Calculations on Mo3AlGa2Sb3 (space group Fmm2) with HISS yield a theoretical energy band gap of 0.00 eV. With HSE06 hybrid DFT, we obtain for trigonal IrCu$_4$Al$_3$ (space group P3m1) a theoretical energy band gap of 0.00 eV.